First-principles data

hydroxyl-covered monoclinic HfO2(-111) with OH densities of 2.3 nm⁻² (terminal) and 2.3 nm⁻² (bridging), C atom (in C6H16HfN2; bonded to 3 H and N; C-N 1.45 Å) of the adsorbed product of the step O-H* + O-Hf(NEtMe)3* → (O)2Hf(NEtMe)2* + HNEtMe (earlier: Hf(NEtMe)4 binds at O-H and loses NEtMe as HNEtMe), coverage 0.76 per nm² | r2SCAN ΔSCF on r2SCAN+rVV10 geometries (remark: not checked against measurements; the product may have lower forms) | core-level C 1s binding-energy shift (relative to C bonded to 3 H and N in gaseous Hf(NEtMe)4, a mean over 4 such atoms): -0.19 eV | initial-state part of the C 1s shift (relative to C bonded to 3 H and N in gaseous Hf(NEtMe)4, a mean over 4 such atoms): 0.42 eV | final-state (screening) part of the C 1s shift (relative to C bonded to 3 H and N in gaseous Hf(NEtMe)4, a mean over 4 such atoms): -0.61 eV
clean Ir(111) surface, C atom (in C10H9Co2O4; bonded to 2 C and 2 Co) of reacted dicobalt hexacarbonyl tert-butylacetylene (split into C10H9Co2O4 (on Ir), 2 × CO (on Ir) and H (on Ir)), coverage 0.63 per nm² | r2SCAN ΔSCF on r2SCAN+rVV10 geometries (remark: not checked against measurements; other products may be lower) | core-level C 1s binding-energy shift (relative to C bonded to 2 C and 2 Co in gaseous CCTBA, after adding the adsorbate-free surface's work function): -1.38 eV | initial-state part of the C 1s shift (relative to C bonded to 2 C and 2 Co in gaseous CCTBA, after adding the adsorbate-free surface's work function): 0.95 eV | final-state (screening) part of the C 1s shift (relative to C bonded to 2 C and 2 Co in gaseous CCTBA, after adding the adsorbate-free surface's work function): -2.33 eV
amorphous SiO2 with 4.1 OH per nm², C atom (in C5H15N2Si; bonded to 3 H and N; one of 4 alike) of the adsorbed product of the step O-H* + SiMe2(NMe2)2 → O-SiMe(NMe2)2* + CH4, coverage 0.69 per nm² | PBEsol ΔSCF on r2SCAN+rVV10 geometries (remark: not checked against measurements; one small patch, and a learned potential made the glass; the surface is metastable, as it has a lower form; the product may have lower forms) | core-level C 1s binding-energy shift (relative to C bonded to 3 H and N in gaseous SiMe2(NMe2)2): -0.15 eV
Ge(100)-(2×1) with one SH and one H coadsorbed on each dimer in a non-alternating arrangement along the row, C atom (in C2H5Zn; bonded to 2 H, C and Zn) of the adsorbed product of the step S-H* + ZnEt2 → S-ZnEt* + C2H6, coverage 0.78 per nm² | PBEsol ΔSCF on r2SCAN+rVV10 geometries (remark: not checked against measurements; the product may have lower forms) | core-level C 1s binding-energy shift (relative to C bonded to 2 H, C and Zn in gaseous ZnEt2): -1.08 eV
SiO2 on the basal planes of 4H-SiC, C atom (bonded to 1 N at 1.54 Å and 3 Si at 1.92 to 2.08 Å; bonded to the added N; 1.3 Å into the 4H-SiC from the interface at the Si face (0001) of 4H-SiC) at a Si dangling bond (backed by three C) with N in place of the Si (charge +1; spin moment 1 μB; 1.2 Å into the 4H-SiC from the interface at the Si face (0001) of 4H-SiC) in a stack | HSE06 ΔSCF (remark: atoms' shifts narrowly missed their lab check; one small model of the interface; the mean of any spin-split line) | core-level C 1s binding-energy shift (relative to the same atom without the defect): 2.33 eV
hydroxylated α-Al2O3(0001), with 15.3 bridging OH per nm², C atom (in a molecule with no bond to the surface; bonded to 3 C and Ru; one of 3 alike) of intact adsorbed (2,4-dimethylpentadienyl)(ethylcyclopentadienyl)ruthenium, coverage 0.73 per nm² | HSE06 ΔSCF on r2SCAN+rVV10 geometries (remark: not checked against measurements) | core-level C 1s binding-energy shift (relative to C bonded to 3 C and Ru in gaseous Ru(EtCp)(dmpd), a mean over 3 such atoms): -0.78 eV
4H-SiC, magnesium–carbon defect pair (Mg(Si)–C(i)), 4H polytype, charge -2, on the Si site with 4 C at 1.88 to 1.89 Å and the C site with 4 Si at 1.88 to 1.90 Å, atom: C with 1 C at 1.34 Å, 2 Si at 1.77 to 1.85 Å and 1 Mg at 2.17 Å, part of the defect | PBEsol ΔSCF on r2SCAN geometries (remark: such values missed their lab check) | core-level C 1s binding-energy shift (relative to the mean over C's sites in the perfect crystal): -1.24 eV
hydroxylated monoclinic ZrO2(-111), with 4.5 bridging OH per nm², C atom (bonded to H and 2 N; C-N 1.33 to 1.34 Å) of intact adsorbed 1,2,4-triazole, coverage 0.75 per nm² | PBEsol ΔSCF on r2SCAN+rVV10 geometries (remark: not checked against measurements) | core-level C 1s binding-energy shift (relative to C bonded to H and 2 N in gaseous triazole, 1.32 and 1.34 Å from its heavy neighbours): -1.06 eV
diamond(100)-2×1, clean, symmetric-dimer model, C atom (bonded to O and 2 C, and to C of the surface; one of 2 alike) of intact adsorbed acetylacetone (enol), coverage 0.99 per nm² | PBEsol ΔSCF on r2SCAN+rVV10 geometries (remark: not checked against measurements; at best metastable, as a reacted form is lower) | core-level C 1s binding-energy shift (relative to C bonded to O and 2 C in gaseous Hacac, C-O 1.25 Å, C-C 1.43 to 1.50 Å): -0.96 eV
amorphous Si2N2O surface bearing 1.7 NH2, 3.4 OH and 3.4 NH nm⁻², C atom (bonded to O and 2 C, and to N of the surface) of intact adsorbed hexafluoroacetylacetone (enol), coverage 0.85 per nm² | HSE06 ΔSCF on r2SCAN+rVV10 geometries (remark: not checked against measurements; one small patch, and a learned potential made the glass; the surface is metastable, as it has a lower form; at best metastable, as a reacted form is lower) | core-level C 1s binding-energy shift (relative to C bonded to O and 2 C in gaseous Hhfac, 1.31, 1.36 and 1.52 Å from its heavy neighbours): -0.73 eV
amorphous InGaZnO4 with 6.9 OH per nm², C atom (in C12H33N4Zr; bonded to 2 H, N and C; one of 4 alike) of reacted Zr(NEtMe)4 (turned into C12H33N4Zr (with H from the slab, on Ga and O)), coverage 0.43 per nm² | r2SCAN ΔSCF on r2SCAN+rVV10 geometries (remark: not checked against measurements; one small patch, and a learned potential made the glass; the surface is metastable, as it has a lower form; other products may be lower) | core-level C 1s binding-energy shift (relative to C bonded to 2 H, N and C in gaseous Zr(NEtMe)4): -0.51 eV | initial-state part of the C 1s shift (relative to C bonded to 2 H, N and C in gaseous Zr(NEtMe)4): 0.24 eV | final-state (screening) part of the C 1s shift (relative to C bonded to 2 H, N and C in gaseous Zr(NEtMe)4): -0.75 eV
bare Pt(111), C atom (bonded to 2 H and C, and to Pt of the surface; one of 2 alike) of intact adsorbed C2H4, coverage 0.94 per nm² | RPBE ΔSCF on r2SCAN+rVV10 geometries (remark: not checked against measurements) | core-level C 1s binding-energy shift (relative to C bonded to 2 H and C in gaseous C2H4, after adding the adsorbate-free surface's work function): -1.90 eV
clean (10-10) surface of AlN, C atom (bonded to 3 H and C; C-C 1.53 Å; one of 3 alike) of intact adsorbed SiH3(NiPr2), coverage 1.08 per nm² | HSE06 ΔSCF on r2SCAN+rVV10 geometries (remark: not checked against measurements; at best metastable, as a reacted form is lower) | core-level C 1s binding-energy shift (relative to C bonded to 3 H and C in gaseous SiH3(NiPr2)): 0.38 eV
Ru(0001) with a quarter monolayer of atomic oxygen adsorbed at hcp hollows in a (2×2) arrangement, C atom (bonded to 3 H and C; one of 6 alike) of intact adsorbed SiH2(NHtBu)2, coverage 0.57 per nm² | PBEsol ΔSCF on r2SCAN+rVV10 geometries (remark: not checked against measurements; at best metastable, as a reacted form is lower) | core-level C 1s binding-energy shift (relative to C bonded to 3 H and C in gaseous SiH2(NHtBu)2, after adding the adsorbate-free surface's work function): -0.60 eV
clean Rh(111) surface, C atom (in C3NiO3; bonded to O and Ni, and to Rh of the surface; one of 2 alike) of the adsorbed product of the step Ni(CO)4 → Ni(CO)3* + CO*, coverage 1.01 per nm² | r2SCAN ΔSCF on r2SCAN+rVV10 geometries (remark: not checked against measurements; the product may have lower forms) | core-level C 1s binding-energy shift (relative to C bonded to O and Ni in gaseous Ni(CO)4, after adding the adsorbate-free surface's work function): -3.18 eV | initial-state part of the C 1s shift (relative to C bonded to O and Ni in gaseous Ni(CO)4, after adding the adsorbate-free surface's work function): 0.02 eV | final-state (screening) part of the C 1s shift (relative to C bonded to O and Ni in gaseous Ni(CO)4, after adding the adsorbate-free surface's work function): -3.20 eV
zinc-blende ZnS(110) with mixed molecular and dissociated H2S, one per top Zn, one third as SH and H, C atom (in C5H16NSi, which has no bond to the surface; bonded to 3 H and Si; one of 3 alike) of reacted SiMe3(NMe2) (turned into C5H16NSi (with H from the slab, with no bond to the surface)), coverage 0.82 per nm² | PBEsol ΔSCF on r2SCAN+rVV10 geometries (remark: not checked against measurements; the surface is metastable, as it has a lower form; other products may be lower) | core-level C 1s binding-energy shift (relative to C bonded to 3 H and Si in gaseous SiMe3(NMe2)): 0.71 eV